Simulation summary

With DFT-HSE06, we obtain for SrB2O3F2 [P21] a magnetic moment of 0.00 μB/atom.